Crystal & Symmetry & Case & Functional & Remark & Surface energy σ [J m-2] \\
\hline
Sc2SiTe & I41/amd & (101) surface & r2SCAN+rVV10 & - & 0.9 \\
Ag2PbSe3 & Cc & (001) surface & r2SCAN+rVV10 & - & 0.4 \\
Ni$_2$As (130) surface & Cmc2$_1$ & NSP calculation & DFT-r2SCAN & - & 1.3 \\
Zr$_4$O (01$\bar{1}$5) surface & R$\bar{3}$ & - & DFT-PBEsol & - & 2.1 \\
rock salt lanthanum monobismuthide (100) surface & - & - & DFT-r2SCAN & - & 0.5 \\
ScVGe (001) surface & I4/mmm & - & DFT-PBEsol & - & 1.1 \\
YPd$_3$S$_4$ (211) surface & Pm$\bar{3}$n & same facet, different termination & r2SCAN+rVV10 & - & 1.1 \\
GdFeNi$_4$ (10$\bar{1}$0) surface & P$\bar{6}$m2 & - & DFT-r2SCAN & - & 1.9 \\
Ca$_3$Pd$_4$Si$_4$ (114) surface & Immm & - & DFT-r2SCAN & - & 1.0 \\
Ga2SiSe & I-42d & (211) surface & r2SCAN+rVV10 & - & 0.9 \\
MgHg4S5 & I-4m2 & (118) surface & r2SCAN+rVV10 & - & 0.5 \\
Pb$_5$Te$_7$ (111) surface & C2/m & - & r2SCAN+rVV10 & - & 0.2 \\
Mn$_2$Si (11$\bar{2}$4) surface & P6$_3$/mmc & - & DFT-r2SCAN & perhaps lowered by a distortion & 1.6 \\
La3Pd3Al & Cmcm & (113) surface & DFT-r2SCAN & - & 1.0 \\
Tl$_2$TeS$_3$ (110) surface & Pnma & - & DFT-r2SCAN & perhaps lowered by a distortion & 0.1 \\
Hf$_5$C$_4$N (010) surface & Immm & - & DFT-r2SCAN & - & 1.8 \\
spinel MnRh$_2$O$_4$ (311) surface & - & - & r2SCAN+U+rVV10 & - & 2.0 \\
Cu$_{16}$Al$_{15}$AsSe$_{16}$S$_{16}$ (021) surface & C2 & - & DFT-r2SCAN & - & 0.5 \\
Sc4Pd3In & R-3m & (01-12) surface & DFT-r2SCAN & - & 1.3 \\
Ni$_5$Al$_6$ (112) surface & Immm & NSP calculation & DFT-r2SCAN & - & 1.9 \\
Mg36TcIr17 & P4/mmm & (101) surface & DFT-PBEsol & - & 1.3 \\
HgZn$_7$Te$_8$O$_{32}$ (021) surface & C2 & - & DFT-r2SCAN & - & 0.7 \\
Cd$_4$ZnO$_5$ (11$\bar{2}$3) surface & R3m & - & DFT-r2SCAN & - & 1.0 \\
La5Sb3 & P63/mcm & (11-20) surface & r2SCAN+rVV10 & - & 1.1 \\